Calculated properties

Calculations on Fe2InO4 (C2/m) with DFT-r2SCAN yield a V/N of 11.8 Å³ per atom. Calculations on rhombohedral CaCl₃Na (R3̄) with DFT-HSE06 yield a calculated minimum direct energy gap of 6.98 eV. With r²SCAN+rVV10, we obtain for tetragonal Cd₂SeTe (P4̄m2) a mass per unit volume of 5.71 g cm⁻³, an energy above the lowest-energy combination of other phases of 15 meV atom⁻¹ and a crystal binding energy relative to isolated atoms of 2.57 eV per atom. With r²SCAN+rVV10, we obtain for the (1 0 3) tetragonal I₈In₂Sr surface (I422) (remark: may be polar) a surface energy σ of 0.12 J/m². With r²SCAN+U, we obtain for monoclinic O₉TiV₃ (Cc) (remark: not an altermagnet) a degree of spin polarisation of a current flowing in the best direction of 0.00 %, a largest altermagnetic splitting between spin-up and spin-down bands of 0.00 eV and a mean altermagnetic band splitting of 0.000 eV. With DFT-r2SCAN, we obtain for orthorhombic AsBr₅Ca₄ (Cmmm) a formation energy per atom of -2.11 eV per atom. Calculations on wurtzite InN with DFT-r2SCAN yield an incompressibility of 140 GPa. Experiment gives it a bulk modulus of 139 GPa (wurtzite, X-ray). Calculations on Ti5NbC3 (C2/m) with DFT-r2SCAN yield an elastic shear modulus of 83 GPa and a Young's modulus of elasticity of 214 GPa.